DFT results

formula; space group; system; theory; remark; result
Co2WMoTa4; P4/mmm; periodic 1/1 multilayer; EAM (force field); -; "VRH shear modulus G 51.83 GPa; Hill-averaged Young's modulus 140.8 GPa"
In3Mg3SiGe; Pm; periodic 1/1 multilayer; PET-MAD-S 1.6 (machine-learned potential); -; "VRH shear modulus G 12.32 GPa; Hill-averaged Young's modulus 33.11 GPa; highest Γ-point phonon frequency of the simulation cell 287.4 cm-1"
MgCdO2; P-4m2; -; MACE-MPA-0 (machine-learned potential); -; "VRH shear modulus G 30.26 GPa; Hill-averaged Young's modulus 82.18 GPa; second-order elastic constant C11 152.3 GPa; second-order elastic constant C12 48.00 GPa; second-order elastic constant C13 86.17 GPa; second-order elastic constant C33 121.6 GPa"
AlGaScN3; I4mm; -; PET-OMat-S (machine-learned potential); -; "VRH shear modulus G 142.3 GPa; Hill-averaged Young's modulus 348.2 GPa; second-order elastic constant C11 419.1 GPa; second-order elastic constant C12 39.73 GPa; second-order elastic constant C13 157.3 GPa; second-order elastic constant C33 345.5 GPa"
PtPdGeSi; Pmn2_1; periodic 2/2 multilayer; PET-OMAD-S (machine-learned potential); -; "VRH shear modulus G 57.65 GPa; Hill-averaged Young's modulus 154.3 GPa"
HfTiV2C2N2; P4/mmm; 1 + 1 superlattice; GFN1-xTB (tight binding); -; "VRH shear modulus G 117.3 GPa; Hill-averaged Young's modulus 300.8 GPa; second-order elastic constant C11 368.8 GPa; second-order elastic constant C12 208.9 GPa; second-order elastic constant C13 94.77 GPa; second-order elastic constant C33 542.4 GPa"
TiZrSrBaO6; Pmm2; periodic 2/2 multilayer; rigid-ion Morse (force field); doubtful; "VRH shear modulus G 100.6 GPa; Hill-averaged Young's modulus 252.7 GPa; Poisson's ratio (Voigt–Reuss–Hill average) 0.256; longitudinal sound velocity vl (polycrystalline) 7.388 km s⁻¹; polycrystalline transverse sound velocity 4.229 km s⁻¹; Debye temperature (elastic) 586.2 K"
Hg2CdMgTe4; Pm; periodic 1/1 multilayer; SevenNet-0+D3(BJ) (machine-learned potential); -; "VRH shear modulus G 7.63 GPa; Hill-averaged Young's modulus 21.48 GPa; Poisson's ratio (Voigt–Reuss–Hill average) 0.408; longitudinal sound velocity vl (polycrystalline) 2.787 km s⁻¹; polycrystalline transverse sound velocity 1.101 km s⁻¹; Debye temperature (elastic) 114.0 K"